crystal  symmetry  system  theory  remark  result
zirconia (ZrO₂)  P4₂/nmc, #137  tetragonal structure, in shear on (011) along [100], other stresses relaxed  DFT (r2SCAN)  -  volume change (at 5.2% shear strain) 1.9 %; volume change (at 7% shear strain) 3.3 %
an isolated pair of neutral K and Ca atoms  -  lowest electronic state found, relative to the separate atoms  scalar-relativistic PBE0  not checked against measurements  interaction energy (1.8 Å apart) 7.784 eV; interaction energy (2 Å apart) 4.636 eV; interaction energy (2.2 Å apart) 2.974 eV; interaction energy (2.4 Å apart) 2.025 eV; interaction energy (2.6 Å apart) 1.411 eV; interaction energy (2.8 Å apart) 0.985 eV